GeNb3S6 (P63/mcm) | r2SCAN meta-GGA | number of electrons in occupied 4s states per Ge atom: 1.9 | centre of gravity of the occupied Ge 4s states with respect to the Fermi energy: -6.79 eV | number of electrons in occupied 4p states per Ge atom: 1.8 | number of electrons in occupied 4d states per Nb atom: 4.1 | number of electrons in occupied 3p states per S atom: 4.4 | centre of gravity of the occupied S 3p states with respect to the Fermi energy: -3.63 eV
C₁₆H₁₄CdN₂O₆ (C2/c) | r2SCAN+rVV10 | number of electrons in occupied 2p states per C atom: 2.7 | mean energy of the filled carbon 2p states measured from the valence band edge: -4.93 eV | number of electrons in occupied 2p states per O atom: 4.9 | mean energy of the filled oxygen 2p states measured from the valence band edge: -3.26 eV
IrRh₂Mo (Amm2) | r2SCAN meta-GGA | number of electrons in occupied 4d states per Mo atom: 5.1 | centre of gravity of the occupied Mo 4d states with respect to the Fermi energy: -3.49 eV | number of electrons in occupied 4d states per Rh atom: 8.1 | centre of gravity of the occupied Rh 4d states with respect to the Fermi energy: -3.49 eV | number of electrons in occupied 5d states per Ir atom: 7.8 | centre of gravity of the occupied Ir 5d states with respect to the Fermi energy: -3.91 eV
La₂TeO₅ (P2₁/c) | r2SCAN meta-GGA | number of electrons in occupied 5p states per Te atom: 1.9 | mean energy of the filled tellurium 5p states measured from the valence band edge: -4.79 eV | number of electrons in occupied 2p states per O atom: 4.8 | mean energy of the filled oxygen 2p states measured from the valence band edge: -2.58 eV
Sr3Mg5Zn6 (Immm) | r2SCAN meta-GGA | number of electrons in occupied 3d states per Zn atom: 10 | centre of gravity of the occupied Zn 3d states with respect to the Fermi energy: -7.39 eV
Cs₂P₃Se₆ (P2₁/c) | r2SCAN+rVV10 | number of electrons in occupied 5p states per Cs atom: 6.0 | mean energy of the filled cesium 5p states measured from the valence band edge: -7.56 eV | number of electrons in occupied 3p states per P atom: 3.1 | number of electrons in occupied 4p states per Se atom: 4.5 | mean energy of the filled selenium 4p states measured from the valence band edge: -2.01 eV
thortveitite-type Ni₂As₂O₇ | r2SCAN+U | number of electrons in occupied 3d states per Ni atom: 8.2 | mean energy of the filled nickel 3d states measured from the valence band edge: -2.19 eV | number of electrons in occupied 4s states per As atom: 0.5 | mean energy of the filled arsenic 4s states measured from the valence band edge: -8.98 eV | number of electrons in occupied 4p states per As atom: 1.2 | mean energy of the filled arsenic 4p states measured from the valence band edge: -5.27 eV
BaRu2Ga9 (P6/mmm) | r2SCAN meta-GGA | number of electrons in occupied 5p states per Ba atom: 5.9 | centre of gravity of the occupied Ba 5p states with respect to the Fermi energy: -13.83 eV | number of electrons in occupied 4d states per Ru atom: 7.5 | centre of gravity of the occupied Ru 4d states with respect to the Fermi energy: -2.57 eV | number of electrons in occupied 4s states per Ga atom: 1.1 | centre of gravity of the occupied Ga 4s states with respect to the Fermi energy: -6.08 eV
LiI₇ (P1̄) | r2SCAN+rVV10 | number of electrons in occupied 5p states per I atom: 5.1 | mean energy of the filled iodine 5p states measured from the valence band edge: -1.88 eV
InCo₅La₁₂ (Immm) | r2SCAN meta-GGA | number of electrons in occupied 5d states per La atom: 2.3 | centre of gravity of the occupied La 5d states with respect to the Fermi energy: -1.48 eV | number of electrons in occupied 4f states per La atom: 0.2 | centre of gravity of the occupied La 4f states with respect to the Fermi energy: -1.20 eV | number of electrons in occupied 3d states per Co atom: 7.8 | centre of gravity of the occupied Co 3d states with respect to the Fermi energy: -1.84 eV
AgPt₄Ca₂Sb₃ (P4̄m2) | r2SCAN meta-GGA | number of electrons in occupied 5d states per Pt atom: 9.2 | centre of gravity of the occupied Pt 5d states with respect to the Fermi energy: -3.49 eV | number of electrons in occupied 4d states per Ag atom: 9.9 | centre of gravity of the occupied Ag 4d states with respect to the Fermi energy: -4.73 eV | number of electrons in occupied 5s states per Sb atom: 1.7 | centre of gravity of the occupied Sb 5s states with respect to the Fermi energy: -10.30 eV
NiY₂La (Pnma) | r2SCAN meta-GGA | number of electrons in occupied 3d states per Ni atom: 8.8 | centre of gravity of the occupied Ni 3d states with respect to the Fermi energy: -2.12 eV
YScCuGa (F-43m) | r2SCAN meta-GGA | number of electrons in occupied 4s states per Ga atom: 1.2 | centre of gravity of the occupied Ga 4s states with respect to the Fermi energy: -6.53 eV | number of electrons in occupied 4p states per Ga atom: 2.8 | centre of gravity of the occupied Ga 4p states with respect to the Fermi energy: -2.02 eV
Zn₂Ni₂MgLa (P3̄m1) | r2SCAN meta-GGA | number of electrons in occupied 5d states per La atom: 2.5 | centre of gravity of the occupied La 5d states with respect to the Fermi energy: -2.01 eV | number of electrons in occupied 4f states per La atom: 0.2 | centre of gravity of the occupied La 4f states with respect to the Fermi energy: -1.31 eV | number of electrons in occupied 3d states per Ni atom: 9.0 | centre of gravity of the occupied Ni 3d states with respect to the Fermi energy: -1.62 eV
MgTa2O6 (P42/mnm) | r2SCAN meta-GGA | number of electrons in occupied 5d states per Ta atom: 2.3 | mean energy of the filled tantalum 5d states measured from the valence band edge: -4.12 eV | number of electrons in occupied 2p states per O atom: 5.0 | mean energy of the filled oxygen 2p states measured from the valence band edge: -2.68 eV
RaBAsO5 (P3121) | r2SCAN meta-GGA | number of electrons in occupied 2p states per B atom: 1.1 | mean energy of the filled boron 2p states measured from the valence band edge: -5.86 eV | number of electrons in occupied 4s states per As atom: 0.5 | mean energy of the filled arsenic 4s states measured from the valence band edge: -8.72 eV | number of electrons in occupied 4p states per As atom: 1.2 | mean energy of the filled arsenic 4p states measured from the valence band edge: -4.79 eV